According to PBE0-D3(BJ) on r2SCAN+rVV10 geometries, one Ar atom in BSG dielectric containing four boron atoms per 15 silicon atoms (represented by Si30B8O72) (diffusion bottleneck of a single cell, in an Si8O8 ring, centered 2.04 Å from the closest atom of the guest-free glass, closest contact d(Ar–O) = 2.73 Å) (remark: not checked against measurements; the glass is a bond-switching model) has an E_a for permeation (highest transition state on the easiest route through the glass vs. the free gas) of 0.97 eV and an energy barrier for diffusion along the easiest path through the glass (highest point minus lowest-energy site) of 1.21 eV.
At the scalar-relativistic Hartree-Fock level, an isolated neutral N–In atom pair (lowest-energy state found, with respect to the isolated atoms) (remark: not checked against measurements) shows a pair interaction energy at an interatomic distance of 1.6 Å of 4.012 eV, a pair interaction energy at an interatomic distance of 1.8 Å of 1.239 eV and a pair interaction energy at an interatomic distance of 2 Å of 0.020 eV.
At the scalar-relativistic r2SCAN level, an isolated neutral N–Fe atom pair (lowest-lying electronic state obtained) shows a HOMO eigenvalue at an interatomic distance of 0.125 Å of -5.34 eV, a HOMO eigenvalue at an interatomic distance of 0.15 Å of -5.22 eV, a HOMO eigenvalue at an interatomic distance of 0.2 Å of -4.46 eV, a HOMO eigenvalue at an interatomic distance of 0.25 Å of -4.24 eV, a HOMO eigenvalue at an interatomic distance of 0.3 Å of -4.35 eV and a HOMO eigenvalue at an interatomic distance of 0.35 Å of -4.53 eV.
At the r2SCAN with HSE06 band edges level, boron in an interstitial position (B_{i}) in ordered Sc0.125Al0.875N (Cm) (ordered phase of the alloy) (remark: a lower state may be missing; the host's gap may be too narrow) shows a double donor level (+/2+) above E_v of 3.09 eV, a double donor level (+/2+) below E_c of 2.25 eV, a transition level (-/+) above E_v of 4.41 eV, a transition level (-/+) below E_c of 0.93 eV, a double acceptor level (2-/-) above E_v of 4.64 eV and a double acceptor level (2-/-) below E_c of 0.70 eV.
According to ωB97X-D3(BJ), gaseous ReH2⁻ (quintet, anion of: rhenium dihydride) has a harmonic frequency ω_1 (of 4 modes, lowest first) of 342 cm⁻¹, a harmonic frequency ω_2 (of 4 modes, lowest first) of 342 cm⁻¹, a harmonic frequency ω_3 (of 4 modes, lowest first) of 1450 cm⁻¹ and a harmonic frequency ω_4 (of 4 modes, lowest first) of 1760 cm⁻¹.
According to HSE06 on r2SCAN geometries, an O atom (bonded to 1 Ga and 2 Zn at 1.81 to 2.01 Å) in a-InGaZnO (In:Ga:Zn = 1:3:6) (undefected host, quenched structure no. 4) (remark: such values missed their lab check; a learned potential made the glass; the sign means little, as η is near 1) has a ¹⁷O NMR quadrupolar coupling parameter C_Q of -5.06 MHz.
According to ωB97X-D3(BJ), the gas-phase reaction MoO2Br2 + HOSiH2OSiH2OH → MoO2(OSiH2OSiH2OH)Br + HBr (second reactant: a molecular model of a pair of neighbouring silanols; surface modeled: silica) has a d(Mo-Br) for the reacting bond of reactant 1 of 2.38 Å, a Mo–Br Mayer bond order in the first reactant (reacting bond) of 1.03, a Mo Hirshfeld charge (first reactant) of 0.83 e, a separation between the H and O atoms of the second reactant's reacting bond of 0.97 Å and a MBO(H–O) for the reacting bond in the second reactant of 0.93.
At the rev-vdW-DF2 level, chain-C6 adsorbed on Si-terminated MnP-type RhSi(011) (axes b < a < c) (chain-C6: a chain of bare carbon atoms) (remark: this method missed its lab check) shows a formation energy referenced to gas-phase CH4 and H2 of 12.09 eV.
At the ωB97M-V//ωB97X-D3(BJ) level, gaseous PbBr3 (name: lead tribromide) shows an energy change of the cation on relaxation from the neutral geometry (with rearrangement) of -1.22 eV and a ΔE for anion relaxation from the neutral equilibrium structure of -0.56 eV.
According to HSE06 hybrid DFT, an iron–indium defect pair (Fe_{i}–In_{Si}) in Si (charge +1, spin 2, about Cs symmetry, nucleus: In with 4 Si at 2.50 to 2.65 Å and 1 Fe at 2.77 Å, part of the defect, 2.77 Å from the atom with the most spin) (remark: the isotropic part lacks core polarization) has an isotropic hyperfine coupling constant a_iso for ¹¹⁵In of -7.38 MHz and a ¹¹⁵In anisotropic HF coupling A_aniso (A∥ = A_iso + 2A_aniso) of 16.9 MHz.
According to r2SCAN meta-GGA, an O atom (bonded to 3 In and 1 Zn at 1.96 to 2.18 Å) in a-InGaZnO (In:Ga:Zn = 10:1:1) (undefected host, quenched structure no. 1) (remark: such values missed their lab check; a learned potential made the glass) has a ¹⁷O NMR quadrupolar coupling parameter C_Q of 1.27 MHz and an electric field gradient asymmetry parameter of 0.88.
According to optB88-vdW//rev-vdW-DF2, Co(tmeda)Cl2 adsorbed on Co(0001) (tmeda: tetramethylethylenediamine) (remark: the same calculation in rev-vdW-DF2 missed its lab check on binding energies; a bond is so stretched that an adsorbate may be little more than its pieces; some starts fell apart, so it may be short-lived) has a harmonic-oscillator adsorption free energy at 10 Pa, 200 °C of -1.58 eV, a harmonic-oscillator adsorption free energy at 10 Pa, 300 °C of -1.27 eV and a harmonic-oscillator adsorption free energy at 10 Pa, 400 °C of -0.97 eV.
At the PBE0-D3(BJ)//ωB97X-D3(BJ) level, gaseous CoCl(CO)3⁺ (quartet, cation of: tricarbonylchlorocobalt) (remark: a ground state's spin is unsure) shows an electronic energy of the S = 1/2 state relative to the S = 3/2 state of 0.06 eV.
According to r2SCAN+rVV10, wurtzite-type GaN containing Hf at 18.8% of cation sites and charge-balancing cation vacancies at 6.25% of cation sites (stress-free, single Ga36Hf9N48 special quasirandom structure, collective polarization reversal through the hexagonal-BN-like intermediate) has an anion switching displacement relative to the cations (mean) of 1.107 Å and an effective charge per anion over the polarization reversal path of -2.95 e.
At the r2SCAN meta-GGA level, an In atom (bonded to 5 O; to 6 O without the defect; 2.48 Å from the defect) at an O vacancy holding two H (charge +2; as one H on metal and a hydroxyl; the missing O was bonded to 2 In and 1 Ga; nearest metals In at 2.1 Å, In at 2.4 Å, Ga at 2.4 Å, Ga at 3.2 Å and Zn at 3.5 Å) in amorphous In-Ga-Zn oxide (In:Ga:Zn = 3:1:2) (remark: such values missed their lab check, which had only other elements; a learned potential made the glass; the sign means little, as η is near 1) shows a C_Q(¹¹⁵In) of -257 MHz and an electric field gradient asymmetry parameter of 0.91.
At the scalar-relativistic PBE0 level, an isolated neutral Cl–Au atom pair (head-on approach along the lowest potential curve found, at the stated c.m. energy) (remark: not checked against measurements) shows a distance of closest approach at 1000 eV of 0.609 Å and a distance of closest approach at 3000 eV of 0.4279 Å.
According to HSE06 hybrid DFT, phosphorus on the oxygen site (PO) in monoclinic HfO2 (P2_1/c) (at the 4e position with 3 Hf and 1 O nearest neighbours, average bond length 2.19 Å, with elemental reservoirs) (remark: not checked against measurements) has a defect formation energy at mid-gap of 7.62 eV, an equilibrium charge state for a mid-gap Fermi level of 3 e, a defect formation energy at the valence band maximum (q = +3) of -0.91 eV, a defect formation energy at the valence band maximum (q = +1) of 4.81 eV and a defect formation energy at the valence band maximum (q = -1) of 11.75 eV.
At the a mean-field microkinetic model on rev-vdW-DF2 (worse than guessing on published processes) level, thermal ALD of Ir on Ir(111) from Ir(CH2CHCH2)3, then NH3 (doses: 10 Pa for 2 s then 100 Pa for 10 s, with 5 s purges) (remark: this model missed its lab check; the precursor already loosens a ligand as it lands; the model has no sink for the precursor's carbon, so any that stays limits growth; no sign that the precursor is stable; rests on which adsorbates are assumed to crowd each other; the precursor may go on decomposing, so the real window may end far lower; the film may be impure; near this end, growth that counts as self-limited may still rise with the dose) shows an atomic layer deposition window, upper temperature (scanned 50–400 °C) of 375 °C.
At the DFT (PBEsol) level, MgO in the rock-salt structure with Be occupying 1 of the 16 Mg sites in the cell (-1% biaxial strain in the (001) film plane, Cm symmetry, axes of the pseudocubic cell with a ≤ b) (remark: not checked against measurements) shows a lattice parameter along the a axis of 4.155 Å, a unit cell parameter b of 4.155 Å, a unit-cell edge length c of 4.224 Å, a cell volume per formula unit of 18.23 Å³ and a maximum deviation of the cell angles from 90° of 0.2 °.
At the HSE06 on r2SCAN geometries level, an In atom (bonded to 5 O; 3.05 Å from the defect) at interstitial H (charge -1; as H on metal; nearest metals In at 1.8 Å, Ga at 3.0 Å, Ga at 3.0 Å, In at 3.0 Å and Zn at 3.1 Å) in a-InGaZnO4 (low density, 4.75 g/cc) (remark: such values missed their lab check, which had only other elements; a learned potential made the glass; usually not the lowest form at this charge) shows a C_Q(¹¹⁵In) of 317 MHz.
According to PBEsol (partly with r2SCAN force constants) + T-matrix and Boltzmann transport, lithium on the indium site (LiIn) in InP (-2 charge state, 1 × 10²⁰ defects per cm³, excluding phonon scattering by free carriers) (remark: the same calculation in r2SCAN missed its lab check on dopants that give free carriers; the change in the bonds probably reaches beyond the atoms calculated) has a LTC at 300 K with the defect modelled solely by its mass difference ΔM of 28.4 W m-1 K-1.
According to r2SCAN meta-GGA, molybdenum impurity at the (20-21)[1-210] symmetric tilt boundary in hexagonal close-packed ruthenium (0.72 nm² per solute atom) (remark: this method missed its lab check) has a segregation energy at the preferred site with respect to the substitutional position in bulk Ru (negative = exothermic) of -0.21 eV.
According to r2SCAN meta-GGA, glide on (111) with slip vector 1/6[11-2] in Pt (Fm-3m) (3% out-of-plane compression, with work against the resulting constant stress counted in the energy) has a Burgers vector magnitude of the slip of 1.609 Å.
According to harmonic transition-state theory on RPBE//rev-vdW-DF2, the reaction RhCp(CO)* → Rh(CO)* + (Cp)* on Rh(211) (remark: the saddle has no imaginary mode on a rigid slab) has a log10(k_1/s⁻¹), forward step, T = 200 °C of 8.4, a log10(k_1/s⁻¹), forward step, T = 300 °C of 9.2, a log10(k_1/s⁻¹), forward step, T = 400 °C of 9.7 and a base-10 logarithm of the per-site reverse rate constant in s⁻¹ at 300 °C and unit coverages of 8.6.